Within r²SCAN+rVV10 shifted to the HSE06 gap, NpAg₂Na₂Te₄ (#12) is found to have a n(0) of 3.06, an ε∞ of 9.36, a refractive index at a wavelength of 589 nm of 2.81, a Δn(λ → ∞) of 0.271, a double refraction for 589 nm light of 0.289 and an E_onset (direct absorption, α = 1/μm) of 1.00 eV.
Within r²SCAN+rVV10 shifted to the HSE06 gap, C₈H₁₄O₈ (#2) is found to have a n(0) of 1.57, an ε∞ of 2.46, a refractive index at a wavelength of 589 nm of 1.58, a Δn(λ → ∞) of 0.084, a double refraction for 589 nm light of 0.088 and an Abbe value of 68.